DFT results

- MgAl2H8 [No. 164]: r²SCAN+rVV10 density 1.07 g/cm^3, energy above the lowest-energy combination of other phases 56 meV/atom, cohesive energy Ec 2.62 eV/atom; vs lab value: density 1.1 g/cm³